| Crystal | Space group | System | Method | Remark | Result |
|---|---|---|---|---|---|
| O at an interstitial site near the interface between (0001)-oriented 4H-SiC and its Al₂O₃ overlayer | - | 0.4 Å into the amorphous Al2O3 from interface 2, the C face, (000-1), of 4H-SiC against Al2O3, bonded to 1 C + 2 Si at charge +2, bonded to 1 Al + 1 C at charge -2 | HSE06 | one site in one model; this method missed its lab check | C1̄3 Fermi contact hyperfine constant A_iso of the most spin-polarized atom, charge state +1 3.5 MHz |
| freestanding HfO₂ membrane with (100) faces and 8 cation layers, derived from the tetragonal P42/nmc polymorph | - | Miller indices refer to a 3.6 × 3.6 × 5.2 Å cell, 2×1 supercell, clean surfaces | r2SCAN+rVV10 | not checked against measurements; it may have no barrier to the lower form; only metastable | average bond length d_avg in cation layer 7 counted from the side where the vacuum level is higher 2.123 angstrom; average bond length d_avg in cation layer 8 counted from the side where the vacuum level is higher 2.121 angstrom |
| reaction Cu(hfac)(cod)* → Cu(hfac)* + cod* on Al-terminated θ-CuAl2(001) precovered with 13.7 H per nm² | - | 1.83 nm² cell, cod: 1,5-cyclooctadiene, hfac: hexafluoroacetylacetonate | harmonic transition-state theory on r2SCAN+rVV10//rev-vdW-DF2 | the same calculation in rev-vdW-DF2 missed its lab check on clean surfaces' barriers; the barrier may be too high, as the path starts above the reactants' lowest state; the surface itself rearranges; the layer rearranges into a higher form than its reference, and a lower one may exist; may include a further rebuilding of the surface; the path may rise further; any barrier to entering the layer is left out; only an estimate, as no saddle converged; may be too fast, as any rise to the separated fragments isn't counted; further bonds break past the saddle | log10(reaction probability per collision from the gas) at 300 °C, site blocking by the layer ignored 0.0 |
| Zn diffusion along the coincidence interface of Ru(0001) with O-terminated α-quartz SiO2(0001) | - | 13:4 heterointerface supercell, azimuthal angle 13.9°, misfit strain of -0.9% and -0.9% accommodated in SiO₂ | PBEsol | the same calculation in r2SCAN missed its lab check; an idealized interface | relative energy of substitutional Zn, referenced to the most stable Zn state there 0.00 eV; relative stability of the Zn_Ru–V_Ru pair (energy above the most stable Zn state there) 0.26 eV |
| a single Ir adatom at a B step (with a triangular microfacet) of Ag(111) | - | - | r2SCAN+rVV10 | the adatom is metastable, as it's lower once it enters or rearranges the surface; functionals disagree on its spin | distance to the closest Ag atom at the foot of the step 2.61 angstrom; q_Bader at the step foot -0.37 e; Hirshfeld local magnetic moment magnitude at the bottom of the step 1.03 μB |
| a-InGaO (In:Ga = 1:5) | - | O atom (bonded to 1 In and 2 Ga at 1.85 to 2.20 Å), defect-free, melt-quenched sample 7 | HSE06 on r2SCAN geometries | such values missed their lab check; a learned potential made the glass | ¹⁷O C_Q 4.70 MHz |
| fluorinated monoclinic ZrO₂(001), with 7.5 bridging F per nm², after replacing 5.6 O per nm² by 2 F each | - | reaction O(surface) + F2(g) → 2 F(surface) + 1/2 O2(g), A = 1.07 nm² per surface cell | rev-vdW-DF2//r2SCAN+rVV10 | not checked against measurements | mean ΔE_rxn from zero up to this coverage -4.31 eV |
| β-Si3N4(0001) with 6.0 NH2 and 6.0 NH per nm² | - | C atom (in a molecule with no bond to the surface; bonded to O and Co; one of 6 alike) of intact adsorbed dicobalt hexacarbonyl tert-butylacetylene, coverage 0.67 per nm² | HSE06 ΔSCF on r2SCAN+rVV10 geometries | its lab check passed, but had no case like this; less sure, as electrons probably drifted into a level that the hole pulls down | BE(C 1s) relative to E_vac of the surface prior to adsorption (single-line experimental calibration) 292.62 eV |
| a-In–Ga–Zn–O with cation ratio In:Ga:Zn = 3:1:1 | - | O atom (of those within 4 Å) whose 1s level changes most at an O vacancy (charge 0) | r2SCAN with half a core hole | such values missed their lab check; a learned potential made the glass; some sites may ionize in a larger cell; some sites aren't minima in HSE06; some sites include a lasting rearrangement of the glass | arithmetic mean of the oxygen K-edge onsets of the 6 sites whose bonding environment is 3 In (defined at 0.25 Mb, 1 eV spectral broadening, energy axis calibrated with the measured ZnO peak) 530.48 eV; O K-edge absorption onset averaged over the 4 sites bonded to 3 In and 1 Ga (0.25 Mb threshold, 1 eV broadening, calibrated to the measured ZnO peak) 531.47 eV; site-averaged O K-edge XANES onset energy (3 sites with 1 In, 1 Ga, and 2 Zn nearest neighbors, 0.25 Mb cross-section criterion, 1 eV broadening, energy scale aligned with the measured ZnO peak) 531.88 eV; 31-site mean of the normalised first moment M_1/M_0 of the O K-edge XAS (528–548 eV integration window, 1 eV broadening, calibrated against the measured ZnO peak) 538.53 eV; centre of gravity of the oxygen K-edge X-ray absorption from 528 to 548 eV, with 1 eV broadening and the energy scale set by the measured ZnO peak, smallest of 31 site values 537.81 eV; highest O K-edge XAS centroid among 31 sites (528–548 eV window, 1 eV broadening, aligned to the experimental peak of ZnO) 539.07 eV |
| bare TiN (100) substrate | - | C atom (bonded to 3 H and Si; one of 2 alike) of intact adsorbed SiMe2Cl2, adsorbate coverage of 0.86 per nm² | PBEsol ΔSCF on r2SCAN+rVV10 geometries | its lab check passed, but had no case like this; partly dissociated, with a bond stretched by over 18%; at best metastable, as a reacted form is lower | C 1s BE (vs. E_F, one-point calibration to experiment) 284.95 eV |
| amorphous In-Ga-Zn oxide (In:Ga:Zn = 2:1:3) | - | O atom (bonded to 2 In and 2 Zn; 2.98 Å from the defect) at an O vacancy (charge 0; the missing O was bonded to 1 In, 1 Ga and 1 Zn; nearest metals Ga at 1.7 Å, Zn at 1.7 Å, In at 2.2 Å, In at 3.0 Å and Zn at 3.3 Å) | LAK on r2SCAN geometries | such values missed their lab check; a learned potential made the glass | ¹⁷O C_Q -2.90 MHz |
| hydroxylated h-La₂O₃(0001) with 10.0 OH nm⁻² | - | surface O atom (bonded to H and 2 La; donating an H bond to O; 0.1 Å above the adsorbate-free surface's top heavy atom) beside the adsorbed product of the step O-Zr(NEtMe)3* + H2O → O-Zr(NEtMe)2(OH)* + HNEtMe (earlier: Zr(NEtMe)4 binds at O-H and loses NEtMe as HNEtMe), adsorbate coverage of 0.83 per nm² | PBEsol ΔSCF on r2SCAN+rVV10 geometries | its lab check passed, but had no case like this; one of several forms of this termination; the surface is metastable, as it has a lower form; the product may have lower forms; a little less sure, as it converged slowly | BE(O 1s) relative to E_vac of the surface prior to adsorption (single-line experimental calibration) 533.54 eV |
| a-InGaO (In:Ga = 3:1) | - | Ga atom (bonded to 4 O; 3.67 Å from the defect) at an O vacancy (charge +2; the missing O was bonded to 3 In and 1 Ga; nearest metals In at 2.1 Å, Ga at 2.4 Å, In at 2.5 Å, In at 2.7 Å and Ga at 3.3 Å) | r2SCAN | such values missed their lab check; a learned potential made the glass | ⁷¹Ga quadrupole coupling C_Q (eQV_zz/h) -23.6 MHz; EFG asymmetry parameter η 0.88 |
| In₂O₃ (amorphous) | - | In atom (neighbours O at 2.11, 2.21, 2.22, 2.23, 2.45 and 2.51 Å; H at 1.92 Å; nearest metal In at 3.33 Å; 1.92 Å from the defect) at an O vacancy with one H 3.8 Å away (charge -1; as H on metal; the missing O was bonded to 3 In; the metals nearest to the vacant site are In at 1.8 Å, In at 1.9 Å, In at 2.2 Å, In at 3.5 Å and In at 3.5 Å) | r2SCAN | not checked against measurements; a learned potential made the glass; it may ionize in a larger cell; metals trap two of the electrons, and in HSE06 such forms are almost never as stable as charge +1; without the cell's charged background, about 0.2 eV higher per unit of positive charge; with the core hole its sign may differ | initial-state contribution to the In 1s binding energy shift from the average over In atoms in the defect-free film 0.17 eV; initial-state In 1s core-level binding energy shift relative to the same atom in the defect-free structure 0.58 eV |
| La- and F-doped o-Hf₀.₅Zr₀.₅O₂ (Pca2₁), La on 12.5% of cation sites and F on 6.25% of anion sites | - | at zero stress, single quasirandom Hf₁₄Zr₁₄La₄O₆₀F₄ supercell without domain walls, tensor axes: 1 long axis, 3 along P (P = 0 in fluorite) | LDA | not checked against measurements | 33 component of the piezoelectric stress tensor e -1.39 C/m²; 31 component of the piezoelectric stress tensor e -1.07 C/m²; 32 component of the piezoelectric stress tensor e -1.04 C/m²; 15 component of the piezoelectric stress tensor e -0.07 C/m²; 24 component of the piezoelectric stress tensor e 0.69 C/m² |
| MoO₂I₂ on CH₃/Mo(321) at a precoverage of 7.2 CH₃/nm² | - | lateral cell area: 1.11 nm² | RPBE//rev-vdW-DF2 | the same calculation in rev-vdW-DF2 missed its lab check on clean surfaces; the layer rearranges into a higher form than its reference, and a lower one may exist; the search may have missed a lower arrangement of the layer | adsorption energy (negative values indicate binding) -0.87 eV |
| neutral In–P bond hydrolysis in In(OH)₂(H₂O)–PH₂ (InP cluster model) in water | - | no added explicit waters, c(etchant) = 1 mol dm⁻³, via hydrolysis | ωB97M-V/C-PCM//B3LYP-D4 | this method missed its lab check; the change with temperature is unreliable; the metal has fewer neighbors than in many solids, so may react far more easily than its film; the metal may hold too few waters; ωB97M-V's barriers on metals are below measured ones | log10 of the pseudo-first-order Eyring rate constant per bond in s⁻¹ at 80 °C in pure water -3.6; log10 of the pseudo-first-order Eyring rate constant per bond in s⁻¹ at 160 °C in pure water -1.5 |
| an N dangling bond (backed by two Si) with added H near the interface of Si3N4 on the polar faces of Al0.25Ga0.75N | - | 1.8 Å into the amorphous Si3N4 from interface 2, the N face, (000-1), of Al0.25Ga0.75N against Si3N4 | r2SCAN | one site in one model; this method missed its lab check | N–H interatomic distance, q = 0 1.027 angstrom; harmonic N-H stretch wavenumber, charge state 0 3340 1/cm; anharmonic N–H stretching frequency, charge state 0 3178 1/cm; harmonic N–D stretching frequency, charge state 0 2441 1/cm; anharmonic N-D stretch wavenumber at charge state 0 2354 1/cm |
| c-boron nitride | - | S_N-Hᵢ pair, defect charge of 0 | r2SCAN | such values missed their lab check | initial-state N 1s core-level binding-energy shift relative to the perfect crystal, averaged over 3 atoms 1.6 Å from the defect center -0.31 eV; initial-state N 1s core-level binding-energy shift relative to the perfect crystal, averaged over 3 atoms 3.0 Å from the defect center -0.20 eV; initial-state shift in N 1s core-electron binding energy (ΔCEBE) from its perfect-crystal value, for a single atom 3.1 Å from the defect center 0.20 eV; initial-state N 1s core-level binding-energy shift relative to the perfect crystal, averaged over 3 atoms 4.0 Å from the defect center 0.24 eV |
| (Li, Ti)-codoped w-GaN with Li on 8.33% and Ti on 16.7% of cation sites | - | fully relaxed Ga₃₆Ti₈Li₄N₄₈ supercell, one special quasi-random structure | LDA | not checked against measurements | piezoelectric coupling coefficient k_t^2 3.7 % |
| zinc-blende gallium arsenide | - | Be_Ga-V_As pair, charge -1, spin 1/2, about Cs symmetry, nucleus: As with 4 Ga at 2.45 to 2.49 Å, 2.49 Å from the atom with the most spin | HSE06 | this charge is never the stable one | ⁷⁵As nuclear quadrupole coupling constant 22.3 MHz; EFG asymmetry parameter η 0.56; net unpaired spin inside the atomic Voronoi polyhedron 0.057 electrons; s-projected spin magnetization within the atom's PAW sphere 0.006 electrons; N_p↑ − N_p↓ in the atom's PAW sphere 0.022 electrons; N_d↑ − N_d↓ in the atom's PAW sphere 0.002 electrons |
| amorphous Ga2O3 | - | O atom (neighbours Ga at 1.87 Å (which has 5 O), Ga at 1.90 Å (4 O), Ga at 1.93 Å (5 O)), defect-free, quenched sample 8, 1 eV broadening, energy scale calibrated to ZnO's measured peak | r2SCAN with half a core hole | not checked against measurements; a learned potential made the glass | O K-edge XAS peak cross-section (1st of 3 peaks) 1.31 Mb; O K-edge XANES peak height (absolute cross section, 2nd of 3 peaks) 0.77 Mb; absolute height of the 3rd of 3 oxygen K-edge absorption peaks 0.79 Mb |
| WC | P-6m2 | Zn migration by the vacancy mechanism, on C's site, paired with a vacancy of C | r2SCAN | not checked against measurements; activation energies built on it missed their lab check | in-plane migration barrier, (001) plane 3.13 eV; upper-bound activation energy for migration in three dimensions 5.74 eV; highest saddle-point energy for solute jumps, relative to the most stable solute–vacancy pair 1.12 eV |
| Ge–O bond cleavage in GeH₃-OH by H2O in the aqueous phase | - | +3 explicit H2O, pure H2O, associative | B3LYP-D4/C-PCM | this method missed its lab check | free energy rise between the two structures that determine the ωB97M-V barrier (25 °C) 90.0 kJ mol⁻¹ |